[transition-state theory on rev-vdW-DF2//r²SCAN+rVV10 (no better than guessing on published processes)] TiN(111), with a full layer of NH in the places of the next N versus amorphous SiO2 with 4.1 OH per nm², initial uptake of MoCl5 with no inhibitor, precursor at 10 Pa (remark: this method missed its lab check on sticking probabilities; first steps on ideal surfaces, not a film's selectivity; one patch of a glass that a learned potential made; the slab has a lower form; this approach missed its lab check on selectivity; uptake on NH-covered TiN may be too high; uptake on SiO2 may be too low): log10 of the uptake rate on NH-covered TiN over that on SiO2 (250 °C) = 2, log10 of the uptake rate on NH-covered TiN over that on SiO2 (550 °C) = -0.2